{"compound": "amorphous Al2O3 surface at a coverage of 7.2 OH per nm²", "system": "surface Al atom (bonded to 5 O, and to O of the adsorbate; 1.8 Å below the adsorbate-free surface's top heavy atom) beside intact adsorbed Hf(OMe)4, coverage 0.90 × 10¹⁴ cm⁻²", "method": "PBEsol ΔSCF on r2SCAN+rVV10 geometries", "remark": "its lab check passed, but had no case like this; one small patch, and a learned potential made the glass; the surface is metastable, as it has a lower form; partly dissociated, with a bond stretched by over 18%; its calibration, in a metal, may not carry over; a bond of the surface opens", "core-level Al 2p3/2 binding energy (from the vacuum level of the adsorbate-free surface, calibrated to one measured line) [eV]": 79.43}